baddeleyite (zirconium dioxide), La-La pair (La_Zr–La_Zr), charge -1, spin 1/2, about C1 symmetry, nucleus: Zr with 7 O at 2.07 to 2.20 Å, 2.18 Å from the atom with the most spin; PBEsol on HSE06 geometries (remark: this charge is never the stable one; the isotropic part lacks core polarization); anisotropic component (A∥ − A_iso)/2 of the ⁹¹Zr hyperfine tensor: -0.41 MHz